Simulation summary

r2SCAN gives the (010) AsSe4Tl3 surface (space group Pnma, #62) a surface energy of 0.1 J/m².

r2SCAN predicts that the (311) pyrite-type O2Pb surface has a surface energy of 0.8 J/m².

r2SCAN+rVV10 predicts that the (001) BaMgP2Sr surface (space group Cmc21, #36) (remark: may be polar) has a surface energy of 0.9 J/m².

r2SCAN+U gives the (201) AlBNi2O5 surface (space group Pbam, #55) a surface energy of 1.3 J/m².

r2SCAN+rVV10 predicts that the (13-1) F5Hg2Si surface (space group Cm, #8) has a surface energy of 0.3 J/m².

r2SCAN predicts that the (311) GaRu2Tc surface (space group Fm-3m, #225) has a surface energy of 2.6 J/m².

r2SCAN gives the (101) Al4CeIrSi2 surface (space group P4/mmm, #123) a surface energy of 1.3 J/m².

r2SCAN+rVV10 gives the (100) Ge3ScTe6 surface (space group P21/m, #11) a surface energy of 0.2 J/m².

r2SCAN predicts that the (001) Nb2O7Sr3 surface (space group I4/mmm, #139) has a surface energy of 0.8 J/m².

r2SCAN predicts that the (103) As2La3Se surface (space group Immm, #71) has a surface energy of 0.6 J/m².

r2SCAN gives the (010) surface of Nb2BN (space group Cmcm) a surface energy of 1.7 J/m².

r2SCAN predicts that the (112) AuBaGeZn2 surface (space group I4mm, #107) has a surface energy of 0.8 J/m².

r2SCAN gives the (301) surface of Na2HgGeTe4 (space group I-4) (remark: perhaps lowered by a distortion) a surface energy of 0.2 J/m².

r2SCAN predicts that the (100) LaLuO8P2 surface (space group I-4m2, #119) has a surface energy of 0.6 J/m².

r2SCAN+rVV10 predicts that the (211) surface of AgInSnS4 (space group Imma) has a surface energy of 0.6 J/m².

r2SCAN predicts that the (211) Ge3Ta5 surface (space group I4/mcm, #140) has a surface energy of 2.1 J/m².

r2SCAN predicts that the (102) surface of Ba2CaCu2HgO6 (space group P4/mmm) has a surface energy of 0.8 J/m².

r2SCAN gives the (103) surface of PrZnGa3 (space group I-4m2) a surface energy of 0.9 J/m².

r2SCAN predicts that the (0001) AlBF2O3Ra surface (space group P-62c, #190) has a surface energy of 0.6 J/m².

r2SCAN gives the (20-3) AlO5Ti2 surface (space group C2/m, #12) a surface energy of 0.9 J/m².

r2SCAN gives the (10-11) AuLi4Mg surface (space group P6/mmm, #191) a surface energy of 0.6 J/m².

r2SCAN gives the (331) half-Heusler AuMgSn surface (space group F-43m, #216) a surface energy of 0.9 J/m².

r2SCAN predicts that the (001) α-O7Si2Y2 surface (space group P-1, #2) has a surface energy of 0.8 J/m².

r2SCAN predicts that the (20-1) AlNSc2 surface (space group C2/c, #15) has a surface energy of 1.7 J/m².

r2SCAN gives the (0001) AlCTa2 MAX phase surface a surface energy of 2.6 J/m².

r2SCAN+U predicts that the (10-14) surface of α-Fe2O3 (space group R-3c) has a surface energy of 1.5 J/m². In experiments on Fe2O3 (R-3c), the mean surface energy is 1.357 J/m².

r2SCAN gives the (151) Fe2Ni surface (space group Cmcm, #63) a surface energy of 2.4 J/m².

r2SCAN predicts that the (101) surface of Al2GeSe (space group I-42d) (remark: may be polar) has a surface energy of 0.9 J/m².

r2SCAN+rVV10 predicts that the (10-1) Se3Ti surface (space group P21/m, #11) has a surface energy of 0.3 J/m².

r2SCAN+rVV10 gives the (111) surface of La4AgTe3 (space group P2/c) a surface energy of 0.8 J/m².

r2SCAN predicts that the (112) MgSc2Zn3 surface (space group P4/mmm, #123) has a surface energy of 1.3 J/m².

r2SCAN gives the (103) AuCo2Tm5 surface (space group I4/mcm, #140) a surface energy of 1.2 J/m².